1. VH2P3O10 (space group P21/c): r2SCAN+U elastic constant (C44) 26.2 GPa, elastic constant (C55) 20.4 GPa, elastic constant (C66) 34.0 GPa, elastic constant (C15) -10.5 GPa, elastic constant (C25) 1.7 GPa, elastic constant (C35) -12.8 GPa
2. HfZrNb2Si2 (space group I4mm): DFT (r2SCAN) elastic constant (C11) 202 GPa, elastic constant (C12) 177 GPa, elastic constant (C13) 85.4 GPa, elastic constant (C33) 335 GPa, elastic constant (C44) 90.3 GPa, elastic constant (C66) 144 GPa
3. thulium iridium germanide (TmIrGe) (space group Pnma): DFT (r2SCAN) elastic constant (C44) 90.7 GPa, elastic constant (C55) 79.3 GPa, elastic constant (C66) 78.6 GPa
4. scandium zirconium phosphide (Sc3ZrP3) (space group P213): DFT (r2SCAN) elastic constant (C11) 226 GPa, elastic constant (C12) 59.6 GPa, elastic constant (C44) 48.9 GPa
5. intermetallic ScPd4Ga (space group C2/m): DFT (r2SCAN) elastic constant (C44) 63.4 GPa, elastic constant (C55) 41.8 GPa, elastic constant (C66) 68.5 GPa, elastic constant (C15) -0.4 GPa, elastic constant (C25) 7.4 GPa, elastic constant (C35) -11.5 GPa
6. chalcopyrite In0.5Ga0.5Sb: r2SCAN+rVV10 elastic constant (C11) 76.4 GPa, elastic constant (C12) 37.9 GPa, elastic constant (C13) 37.9 GPa, elastic constant (C33) 74.8 GPa, elastic constant (C44) 36.0 GPa, elastic constant (C66) 36.1 GPa
7. intermetallic Tb2Ni2Zn (space group Immm): DFT (r2SCAN) elastic constant (C11) 151 GPa, elastic constant (C12) 73.1 GPa, elastic constant (C13) 77.6 GPa, elastic constant (C22) 137 GPa, elastic constant (C23) 62.7 GPa, elastic constant (C33) 139 GPa
8. intermetallic Sr2MgAg (space group Amm2): DFT (r2SCAN) elastic constant (C11) 34.7 GPa, elastic constant (C12) 21.2 GPa, elastic constant (C13) 16.9 GPa, elastic constant (C22) 27.9 GPa, elastic constant (C23) 18.3 GPa, elastic constant (C33) 32.8 GPa
9. Mg2Ag5Al3 (space group C2/m): DFT (r2SCAN) elastic constant (C11) 133 GPa, elastic constant (C12) 40.7 GPa, elastic constant (C13) 70.4 GPa, elastic constant (C22) 152 GPa, elastic constant (C23) 77.5 GPa, elastic constant (C33) 97.6 GPa
10. FeGeSbO6 (space group P-31c): r2SCAN+U elastic constant (C11) 383 GPa, elastic constant (C12) 167 GPa, elastic constant (C13) 118 GPa, elastic constant (C33) 253 GPa, elastic constant (C44) 105 GPa, elastic constant (C15) -4.8 GPa
11. scandium zirconium sulfide (Sc2ZrS3) (space group P63/mmc): DFT (r2SCAN) elastic constant (C11) 189 GPa, elastic constant (C12) 80.4 GPa, elastic constant (C13) 80.6 GPa, elastic constant (C33) 186 GPa, elastic constant (C44) 85.7 GPa
12. Pd5Ge (space group C2/m): DFT (r2SCAN) elastic constant (C44) 69.8 GPa, elastic constant (C55) 51.2 GPa, elastic constant (C66) 24.9 GPa, elastic constant (C15) 29.0 GPa, elastic constant (C25) 11.4 GPa, elastic constant (C35) -37.8 GPa